Calculated properties

Within r2SCAN, Be4ZnS5 (space group I-4) is found to have a crystal density of 2.83 g cm⁻³, a decomposition energy ΔEd (compound minus competing phases) of 13 meV atom⁻¹ and a cohesive energy per atom of 4.31 eV per atom.
Within r2SCAN, SrC3I (space group P21/m) is found to have a crystal density of 4.40 g cm⁻³, a decomposition energy ΔEd (compound minus competing phases) of 37 meV atom⁻¹, a cohesive energy per atom of 5.79 eV per atom and a density of states at the Fermi level of 0.14 per eV per atom.
Within r2SCAN, Ti2ZnMgO6 (space group R3) is found to have a crystal density of 4.55 g cm⁻³, a decomposition energy ΔEd (compound minus competing phases) of 4 meV atom⁻¹ and a cohesive energy per atom of 5.91 eV per atom.
Ga2Ag2Te3Se (space group C2) was studied in r²SCAN+rVV10, where its crystal density equals 5.92 g cm⁻³, its decomposition energy ΔEd (compound minus competing phases) equals 9 meV atom⁻¹ and its cohesive energy per atom equals 3.17 eV per atom.
Within r2SCAN, Mn4AgO8 (space group Cm) is found to have a crystal density of 5.56 g cm⁻³, a decomposition energy ΔEd (compound minus competing phases) of 13 meV atom⁻¹ and a cohesive energy per atom of 4.80 eV per atom.
Ga5Se8 (space group F-43m) was studied in r²SCAN+rVV10, where its crystal density equals 5.61 g cm⁻³, its decomposition energy ΔEd (compound minus competing phases) equals 176 meV atom⁻¹, its cohesive energy per atom equals 3.32 eV per atom and its density of states at the Fermi level equals 0.70 per eV per atom.
Au5Si3 (space group C2) was studied in r2SCAN, where its crystal density equals 11.83 g cm⁻³, its cohesive energy per atom equals 3.82 eV per atom and its density of states at the Fermi level equals 0.27 per eV per atom.
ordered Mg0.5Hg0.5Te (space group I-42d) was studied in r²SCAN+rVV10, where its crystal density equals 5.86 g cm⁻³, its decomposition energy ΔEd (compound minus competing phases) equals 15 meV atom⁻¹ and its cohesive energy per atom equals 2.47 eV per atom.